Calculated properties

| Crystal | Space group | System | Method | Remark | Result |
|---|---|---|---|---|---|
| OsSi | Pm-3m | point defect N(i) | RPBE | not checked against measurements | relative formation energy of N (most stable site = 0) under extreme Os-rich conditions, at which a native defect forms at no energy cost 1.98 eV; relative formation energy of N (most stable site = 0) under extreme Si-rich conditions, at which a native defect forms at no energy cost 2.05 eV; defect formation energy relative to the lowest-energy N site, with chemical potentials halfway between their extremes 1.11 eV |
| (110) TB in monoclinic HfO2 | - | - | GGA-PBEsol | not checked against measurements; a lower structure may exist | γ_GB 0.550 J m-2 |
| ZB GaAs | - | point defect Ga(As), charge +1, spin 3/2, about Td symmetry, nucleus: As with 4 Ga at 2.44 to 2.47 Å, 4.03 Å from the atom with the most spin, mean of 12 alike | HSE | the ground state is unsure; the isotropic part lacks core polarization; in a test radical the isotropic part was over 25% off the all-electron value | ⁷⁵As isotropic hyperfine coupling constant a_iso 9.39 MHz; axial hyperfine interaction parameter b for ⁷⁵As (where A∥ = a + 2b) 6.97 MHz |
| clean Si(001)-(2×1) surface | - | band of the wag of SiH2 bonded to Ge and Si (mixed with the twist of SiH2 bonded to Ge and Si; one mode per cell) at the reacting site after the step Si2H6(g) → Si2H5* + H* (at the two atoms of one dimer (bare Si and bare Ge)), simulation cell of 2.4 nm² | r2SCAN+rVV10 | not checked against measurements; this method's intensities are noisy on Si and Ge, and weak ones by twofold or more; the product may have lower forms | infrared intensity I_⊥ (per cell, field perpendicular to the surface plane) 3.0 km/mol |
| Mo3B2 | P4/mbm | J ∥ [001] on (100), single crystal, Fuchs-Sondheimer-type diffuse surfaces with p = 0 | r2SCAN + a Boltzmann size-effect model | not checked against measurements; its bulk resistivity comes from a calculation that missed its lab check | film resistivity ρ at t = 5 nm, T = 295 K 39.8 μΩ·cm; film resistivity ρ at t = 10 nm, T = 295 K 33.4 μΩ·cm; film resistivity ρ at t = 20 nm, T = 295 K 30.2 μΩ·cm |
| gaseous RuO2Br | - | name: bromodioxoruthenium | ωB97M-V//ωB97X-D3(BJ) | not checked against measurements; a ground state's spin is unsure | adiabatic ionization potential 10.40 eV |
| aqueous oxidation of the Si-Si bond of Si(OH)-Si at a corner of a ten-atom cage cut from silicon and capped with H, as on a (111) face (a cluster model of silicon) by H2O2 | - | stepwise oxidative pathway, 1 M etchant, 3 added explicit waters | ωB97M-V/SMD//B3LYP-D4 | this method missed its lab check; the change with temperature is unreliable | effective activation Gibbs energy at 80 °C (maximum rise above the lowest preceding minimum, reactants included) 103.6 kJ mol⁻¹; common logarithm of the transition-state theory (TST) rate per bond per second in 1 molar etchant at 80 °C -2.5 |
| InGaZnO4 (amorphous) | - | Zn atom (bonded to 4 O; 3.65 Å from the defect) at an O vacancy holding one H (charge +1; as H on metal; the missing O was bonded to 1 Ga and 2 Zn; nearest metals Zn at 1.9 Å, Zn at 2.1 Å, Ga at 2.1 Å, Zn at 2.8 Å and In at 3.3 Å) | HSE06 on r2SCAN geometries | such values missed their lab check; a learned potential made the glass; includes a lasting rearrangement of the glass | C_Q (e²qQ/h) of ⁶⁷Zn -25.3 MHz |
| the gas-phase dissociation OsOF → OsF + O | - | - | r2SCAN-D4//ωB97X-D3(BJ) | not checked against measurements; includes a large, rough spin-orbit shift | BDE(0 K) 5.95 eV |
| Al(EtCp)(CH3)2 adsorbed on Al/Co-terminated CoAl(110) | - | - | rev-vdW-DF2 | some starts fell apart, so it may be short-lived | smallest bond length between Al of the adsorbate and Co of the surface 2.43 angstrom; shortest Al(adsorbate)–Al(surface) bond length 2.55 angstrom; smallest bond length between C of the adsorbate and Co of the surface 2.04 angstrom; smallest bond length between C of the adsorbate and Al of the surface 2.30 angstrom; maximum Al–C bond distance in the adsorbate 2.26 angstrom; longest carbon-carbon bond length in the adsorbate 1.53 angstrom |
| SnZrNi2 | Fm-3m | - | r2SCAN + Boltzmann transport with electron-phonon scattering | this method missed its lab check on Hall coefficients for a constant mean free path | initial slope dρ_H/dB of the ordinary Hall resistivity at 295 K (negative if electron-like) 3.26 ×10⁻¹⁰ m³/C; lattice-scattering-limited Hall mobility at 295 K 5.8 cm²/(V s) |
| MgO | Fm-3m | point defect C(O) | DD-RSH-CAM | an unsure finite-size correction; the carriers may be the host's own; a charge may not be stable; the host's gap may be too wide | (6+/4+) level relative to the valence band maximum 1.76 eV; (6+/4+) level's depth below the conduction band minimum 6.76 eV |
| Cl_O point defect in suspended monolayer SnO | - | - | rev-vdW-DF2 | the same atoms are lower as another defect; not checked against measurements | formation energy when neutral (from Cl2 gas and O2 gas) 2.70 eV |
| gas-phase reaction Ca(OEt)2 → Ca(OEt) + OEt | - | - | ωB97M-V//PBE0-D3(BJ) | not checked against measurements | DH_298 (bond dissociation enthalpy) 399.9 kJ mol⁻¹; reaction free energy at 298 K and 1 bar 354 kJ mol⁻¹; reaction free energy at 500 K and 1 bar 320 kJ mol⁻¹; reaction free energy at 700 K and 1 bar 286 kJ mol⁻¹ |
| wurtzite AlN with 8.33% Mg and 8.33% Hf on the cation sublattice | - | (0001) growth plane, 0% biaxial strain, one quasi-random Al40Mg4Hf4N48 simulation cell, free of domain walls | LDA | the same calculation in r2SCAN+rVV10 missed its lab check | effective thin-film piezoelectric coefficient d33,f (substrate-clamped, along the surface normal) 7.15 pm/V |
| monolayer MoTe2 with an adsorbed W_5 cluster | - | not reacted with the substrate | r2SCAN+rVV10 | this method missed its lab check; the program warned about an electronic state; the flat form isn't level | energy of the heaped or upright form less the flat-lying form -2.55 eV |
| Ca_i in a-SiN:H ([H] = 20 at.%) | - | total charge 0, sample mean over the set of cells | r²SCAN | not checked against measurements; the glass is a bond-switching model; the guest binds to a flaw of the glass in some cells; a lower path may be missing | overall barrier to travel 10 Å from the most stable position 2.55 eV |
| CH3CC* → CH3C* + C* on Ru/Si-terminated RuSi(110) (CsCl structure) | - | - | harmonic transition-state theory on RPBE//rev-vdW-DF2 | a much lower path may exist | log₁₀ of the forward rate constant k_f (s⁻¹) at 200 °C -6.5; log₁₀ of the forward rate constant k_f (s⁻¹) at 300 °C -3.2; log₁₀ of the forward rate constant k_f (s⁻¹) at 400 °C -0.9; log10 of the reverse rate constant in s⁻¹ at 300 °C, per site at unit coverages 4.9 |
| free pair of neutral mercury and thallium atoms | - | lowest potential curve found, separated-atom asymptote set to zero | scalar-relativistic ωB97M-V | not checked against measurements | E_int at R = 1 Å 408.1 eV; E_int at R = 1.1 Å 264.0 eV |
| HfSiO4 | I4_1/amd | point defect B(Si), charge -1, atom: O with 1 B at 1.51 Å and 2 Hf at 2.11 to 2.19 Å, 1.5 Å from the defect | r²SCAN | - | O Bader charge q (ground state) -1.42 e; change in O Bader charge relative to the perfect crystal 0.06 e |
| amorphous Al2O3 with 7.2 OH per nm² | - | reaction O-H* + MoCl5 → O-MoCl4* + HCl at a full inhibitor layer of pivalic acid (bound by tBuCOOH + OH* → C5H9O2* + H2O; 3.6 per nm²), less one molecule per cell,, 1.11 nm² cell | r2SCAN+rVV10 | not checked against measurements; from a constrained structure, not a true saddle; one patch of a glass that a learned potential made; the slab has a lower form; the true top may be higher | ΔE_TS (vs. separated reactants) 0.26 eV; energy barrier with respect to the adsorbed state 1.04 eV; ΔE_TS, inhibited minus uninhibited surface, each at its best site 1.57 eV |
| missing O atom near the interface of amorphous HfO2 with amorphous InGa3Zn2O8 | - | 2.0 Å into the amorphous HfO2 from interface 1, total charge +1, reaction: H in the O vacancy → the vacancy + H on a nearby anion | HSE06 + transition-state theory with a kT/h prefactor | one path at one site in one model; may include a change elsewhere in the stack; not checked against measurements | log10 of the forward rate constant (s⁻¹) from the ZPE-corrected barrier at 125 °C -6.1; log10 of the forward rate constant (s⁻¹) from the ZPE-corrected barrier at 400 °C 1.9 |
| Mo | Im-3m | free-standing (111) nanofilm (thickness 0.73 nm), conduction along [10-1] at 300 K, 8 atomic planes thick | PBEsol on rescaled r2SCAN geometries | not checked against measurements | ballistic conductance divided by width (G_b/W) 7.10 G₀/nm; conductance per unit cross-section in the ballistic limit 0.761 ×10¹⁵ S/m²; specific ballistic conductance (G/A) divided by its bulk value 0.617; σ/σ_bulk in the constant relaxation time approximation with τ = τ_bulk 0.241 |
| 3L WS2 (AbA-BcB-CaC) | - | notation starts at the bottom, capitals mark anions, charge added by symmetric dual gating, carriers thermalized at 300 K, structure kept fixed, step is the potential change from the lower vacuum to the upper, each extrapolated to the plane centered between the outermost atoms | rev-vdW-DF2 | the same calculation in r2SCAN+rVV10 missed its lab check | potential step at a p-type carrier density of 3×10¹³ cm⁻² -63.7 mV; potential step at a p-type carrier density of 1×10¹³ cm⁻² -100.0 mV; potential step at a p-type carrier density of 0.3×10¹³ cm⁻² -115.3 mV; ΔV (undoped) -122.2 mV; potential step ΔV at 0.3×10¹³ cm⁻² electron doping -108.5 mV; potential step ΔV at 1×10¹³ cm⁻² electron doping -81.4 mV |
| CF3COOH adsorbed on a free monolayer of MoS2 | - | coverage 0.72 per nm², intact | r2SCAN+rVV10 | - | sum of the net atomic Bader charges over the adsorbate -0.03 e; adsorption-induced vacuum level shift 0.12 eV |
| pristine Co(0001) | - | reaction MoCl5 → MoCl4* + Cl* at a full inhibitor layer of (dimethylamino)trimethylsilane (bound by SiMe3(NMe2) → SiC5H14N* + ½ H2; 2.0 per nm²), less one molecule per cell,, supercell area of 1.47 nm² | r2SCAN+rVV10 | not checked against measurements | ΔE_TS (vs. separated reactants) -5.20 eV; energy barrier with respect to the adsorbed state 0.05 eV; reaction energy from the separated reactants to the adsorbed products -5.23 eV |
| SiHF_ad → SiF_ad + H_ad on PtSi (011) (Si-terminated, axes b < a < c) | - | - | rev-vdW-DF2 | this method missed its lab check; the barrier may be too low, as DFT didn't follow the whole path | E_a from the adsorbed reactant 0.47 eV |
| free pair of neutral manganese and copper atoms | - | lowest electronic state found, unrestricted calculation | scalar-relativistic r2SCAN | - | net number of unpaired spins at a separation of 1.3 Å 4; net number of unpaired spins at a separation of 1.4 Å 6; net number of unpaired spins at a separation of 1.5 Å 6; net number of unpaired spins at a separation of 1.6 Å 6; net number of unpaired spins at a separation of 1.8 Å 6; net number of unpaired spins at a separation of 2 Å 6 |
| SiClI(ads) on NiSi(111) with Ni/Si termination | - | - | rev-vdW-DF2 | the surface itself rearranges; a bond is so stretched that an adsorbate may be little more than its pieces; some starts fell apart, so it may be short-lived | smallest bond length between Si of the adsorbate and Ni of the surface 2.25 angstrom; shortest Si(adsorbate)–Si(surface) bond length 2.36 angstrom; smallest bond length between I of the adsorbate and Si of the surface 2.53 angstrom; intramolecular Cl–Si bond length of the adsorbed species 2.09 angstrom |
| fragmentation of adsorbed CoH(PF3)4 into CoH(PF3)3 and PF3 adspecies on Si-terminated CoSi2(111) | - | - | harmonic transition-state theory on RPBE//rev-vdW-DF2 | - | log10 of the reverse rate constant in s⁻¹ at 300 °C, per site at unit coverages -6.1; reactive sticking coefficient at 300 °C (log10) -21.9 |
| dissociation of an isolated GaCl2(OH) molecule into GaCl(OH) and Cl⁻ upon capture of a free electron | - | - | CCSD(T)//ωB97X-D3(BJ) | not checked against measurements | thermochemical reaction threshold ΔE(0 K) 0.71 eV |
| Ru | P6_3/mmc | exchange of a host Ru atom with a neighboring Ru vacancy, hop length 2.7 Å, hop vector (1, 1, 0) in units of the lattice vectors a, b, c | r²SCAN | not checked against measurements | migration barrier 2.36 eV |